* Y2Rh3Au intermetallic [R-3m], neutral Y_Au, 24-atom supercell, elemental reference states: GGA-PBEsol defect formation energy 1.18 eV
* La8GeSe7 [I4/mmm], neutral Ge_Se (site 1 of 3), 32-atom supercell, elemental reference states: SG4 (remark: doubtful: it includes the strain energy of another functional's geometry) defect formation energy 1.83 eV
* TaW5Mo2 [Pbam], neutral Ta vacancy, 32-atom cell, from the pure elements: PET-MAD-S 1.6 (machine-learned potential) defect formation energy 3.97 eV
* cesium vanadium oxide (Cs2V5O13) [I4mm], neutral v_Cs, 40-atom supercell, elemental reference states: r²SCAN defect formation energy 4.30 eV
* ordered Si0.5Ge0.25Sn0.25 [I212121], neutral Si_Sn, 32-atom supercell, elemental reference states: r²SCAN defect formation energy -0.18 eV
* Sr2AlGeAs [P-1], neutral Al vacancy, 30-atom cell, from the pure elements: r²SCAN defect formation energy 1.44 eV
* V3Ir4Al8 [Pm-3m], neutral Al interstitial, 30-atom cell, from the pure elements: PET-OMat-S (machine-learned potential) defect formation energy 0.62 eV
* B4N3P [Amm2], neutral V_P, 64-atom supercell, elemental reference states: HSE (remark: doubtful: it includes the strain energy of another functional's geometry) defect formation energy 1.48 eV
* YNi4Ga6 intermetallic [P-6m2], neutral V_Ni (8-fold site), 33-atom supercell, elemental reference states: r²SCAN+rVV10 defect formation energy 1.27 eV
* CoNi3Cu4 intermetallic [P4mm], neutral V_Co, 32-atom supercell, elemental reference states: MACE-MPA-0 (machine-learned potential) defect formation energy 1.22 eV
* CaPt2 intermetallic [P63/mmc], neutral V_Pt (site 1 of 2), Pt-rich case, periodic cell with 36 atoms: GGA-PBEsol defect formation energy 1.56 eV
* ZrMn6AlSn5 intermetallic [P-6m2], neutral Al_Sn (site 3 of 4), 39-atom supercell, elemental reference states: GGA-PBEsol defect formation energy -0.10 eV
* ordered PbS0.5Se0.25Te0.25 [Pm], neutral V_Te, 32-atom supercell, elemental reference states: r²SCAN+SOC (remark: doubtful: it includes the strain energy of another functional's geometry) defect formation energy 1.54 eV
* ordered Ga0.5Al0.5P0.75As0.25 [Pm], neutral V_P (site 3 of 3), 32-atom supercell, elemental reference states: HSE (remark: doubtful: it includes the strain energy of another functional's geometry) defect formation energy 4.30 eV
* strontium tantalum titanium oxide (Sr3Ta2TiO9) [P-3m1], neutral Ti_Sr (site 2 of 2), 45-atom supercell, elemental reference states: GGA-PBEsol defect formation energy 3.87 eV
* Hf4BC3 [Pm-3m], neutral V_Hf (next to 6 C), 32-atom supercell, elemental reference states: GGA-PBEsol defect formation energy 9.99 eV
* rubidium potassium aluminum fluoride (RbKAlF5) [Pmmm], neutral V_Al, 32-atom supercell, elemental reference states: MACE-MPA-0 (machine-learned potential) defect formation energy 14.60 eV
* palladium silver selenide (Pd7AgSe2) [I4/mmm], neutral V_Pd (11-fold site), 30-atom supercell, elemental reference states: GGA-PBEsol defect formation energy 0.74 eV
* ordered HfSnS1.5Se2.5 [P3m1], neutral Hf_i, 36-atom supercell, elemental reference states: PET-OMAD-S+D3(BJ) (machine-learned potential) defect formation energy -2.96 eV
* CaLa9Y2 intermetallic [P4/mmm], neutral V_La (site 4 of 4), 24-atom supercell, elemental reference states: PET-OMAD-S (machine-learned potential) defect formation energy -0.21 eV
* Y6Au5Sn intermetallic [Cmmm], neutral Sn_Au (site 2 of 3), 36-atom supercell, elemental reference states: MACE-MPA-0 (machine-learned potential) defect formation energy 0.54 eV
* ordered Ga0.375Al0.625As [Pmm2], neutral V_As (site 5 of 6), 64-atom supercell, elemental reference states: GGA-PBEsol defect formation energy 3.55 eV
* ZrTiPd [P4/mmm], neutral Ti vacancy, 54-atom cell, from the pure elements: r²SCAN defect formation energy 2.64 eV
* LaPt2Zn2 intermetallic [P4/mmm], neutral V_Pt, 30-atom supercell, elemental reference states: r²SCAN defect formation energy 2.34 eV